Simulation summary

compound, space group, case, theory, remark, result
YLuO3, P3m1, -2% biaxial strain in the (0001) plane, r²SCAN, -, lattice constant a 3.547 Å; c-axis length 17.79 Å; theoretical density 8.017 g/cc; mean NN distance 2.220 Å; shortest bond length from O to its first coordination sphere 2.135 Å; d_max from O to its first coordination shell 2.541 Å
GeMoCSn, "P3m1, No. 156", -, SevenNet-l3i5 (machine-learned potential), without LO-TO splitting, highest optical phonon frequency at Γ 517 cm-1